DFT results

An ordered monolayer of the thiol C11H25NS (R-SH → RS* + ½ H2, R = 11-aminoundecyl) on clean Cu(111) was studied in rev-vdW-DF2 (remark: not checked against measurements; without the metal adatoms that real thiolates bind; a small difference, which magnifies errors), where its reaction energy per additional molecule as coverage goes from 3.64 to 4.55 nm⁻² (negative if favourable) equals -2.0 eV and its reaction energy per additional molecule as coverage goes from 4.55 to 5.21 nm⁻² (negative if favourable) equals -2.0 eV.
Within r²SCAN with semicore states, a Zn atom (bonded to 4 O at 1.91 to 2.09 Å) in low-density a-InGaZnO$_{4}$ (ρ = 4.75 g/cm³) (quenched, defect-free, sample ID 1) (remark: such values missed their lab check; a learned potential made the glass) is found to have a nuclear quadrupole coupling constant C_Q of ⁶⁷Zn of -27.0 MHz.
Within r²SCAN-D4//ωB97X-D3(BJ), the gas-phase dissociative electron attachment e⁻ + Hf(OtBu)2 → Hf(OtBu) + OtBu⁻ (remark: not checked against measurements) is found to have a thermodynamic threshold energy at 0 K of 3.29 eV.
Within r²SCAN ΔSCF on r²SCAN+rVV10 geometries, a surface O atom (bonded to H and Si; donating an H bond to O; 3.2 Å below the surface's top heavy atom; one of 2 alike) of amorphous SiO2 with 2.1 OSiMe3 and 2.1 OH per nm² (remark: its lab check passed, but had no case like this; one small patch, and a learned potential made the glass; the surface is metastable, as it has a lower form) is found to have an O 1s binding energy (referenced to the vacuum level, calibrated to one measured line) of 537.10 eV, an E$_{B}$(O 1s) − E$_{B}$(substrate O 1s) of -0.48 eV, an O 1s BE shift from the substrate line (initial-state part only) of -0.90 eV and an O 1s final-state shift vs. the substrate line of 0.42 eV.
Ru(tmm) adsorbed on Ru(0001) precovered with 11.8 O per nm² (1.02 nm² cell, tmm: trimethylenemethane) was studied in optB88-vdW//rev-vdW-DF2 (remark: the same calculation in rev-vdW-DF2 missed its lab check on clean surfaces), where its E$_{form}$ (ref. Ru(s), CH$_{4}$(g), H$_{2}$(g)) equals 4.89 eV.
The F-H pair (F$_{O}$–H$_{i}$) in monoclinic HZO in Pc (polar orthorhombic phase, Hf and Zr in alternate (001) planes, charge -1, spin 1/2, on the O site with 1 Hf and 2 Zr at a mean 2.11 Å, about C1 symmetry, nucleus: Zr with 1 H at 2.04 Å, 6 O at 2.06 to 2.55 Å and 1 F at 2.50 Å, 3.51 Å from the atom with the most spin) was studied in r²SCAN on HSE06 geometries (remark: this charge is never the stable one), where its Voronoi spin population of the atom equals 0.259 electrons.
Slip by [001] on (100) in Ta in Im-3m was studied in DFT (r2SCAN), where its slip vector magnitude equals 3.305 Å.
Within a collision-limit estimate on ωB97M(2)//PBE0-D3(BJ), the gas-phase reaction Ti(C5Me5)(OtBu)3 → Ti(C5Me5)(OtBu)2 + OtBu (remark: not checked against measurements) is found to have an upper-bound log10 k(p→∞) at 200 °C, with k in s⁻¹ of -20.2, an upper-bound log10 k(p→∞) at 300 °C, with k in s⁻¹ of -13.0 and an upper-bound log10 k(p→∞) at 400 °C, with k in s⁻¹ of -8.0.
BaSnO$_{3}$ in its perovskite form (film orientation: (111), biaxial strain: +2%, SG: R$\bar{3}$m) was studied in r²SCAN+rVV10 (remark: not checked against measurements; functionals give different space groups), where its average Ba–ligand bond length equals 2.940 Å, its length of the shortest bond to any barium atom equals 2.911 Å, its effective coordination number (ECN) of barium equals 12.0, its max. Ba displacement from ideal site equals 0.00 Å, its average Sn–ligand bond length equals 2.080 Å and its length of the shortest bond to any tin atom equals 2.080 Å.
Within DFT (PBEsol), tetragonal (P42/nmc) Hf0.5Zr0.5O2 with Gd on 6.25% of the cation sites and compensating vacancies on 1.56% of the O sites (clamped to the polar phase's (001) plane at +3% biaxial strain, in its own lowest orientation, one quasi-random Hf15Zr15Gd2O63 cell) (remark: the same calculation in r2SCAN+rVV10 missed its lab check; the tetragonal cell is distorted, and is tetragonal only on average) is found to have a total energy relative to the ferroelectric orthorhombic (Pca2_1) film of 52.2 meV per formula unit.
Within LAK on r²SCAN geometries, an In atom (bonded to 5 O; 3.86 Å from the defect) at interstitial H (charge -1; as a hydroxyl; nearest metals Ga at 2.5 Å, In at 2.6 Å, Ga at 2.8 Å, In at 3.2 Å and In at 3.3 Å) in amorphous In-Ga oxide (In:Ga = 1:1) (remark: such values missed their lab check, which had only other elements; a learned potential made the glass; metals trap two of the electrons, and in HSE06 such forms are almost never as stable as charge +1) is found to have a quadrupole coupling constant C_Q of ¹¹⁵In of 281 MHz.
Within transition-state theory on rev-vdW-DF2//r²SCAN+rVV10, bis(tert-butylimido)bis(dimethylamido)molybdenum adsorbed on a full inhibitor layer of acetylacetone (enol) (bound by Hacac → C5H7O2* + ½ H2; 3.3 per nm²), less one molecule per cell, on clean Mo(110) (1.54 nm² surface unit cell, gas-phase pressure of 10 Pa) (remark: not checked against measurements; with estimated vibrations) is found to have a common logarithm of the fraction of sites occupied by the intact molecule at equilibrium at 250 °C, disregarding reactions of -9.2.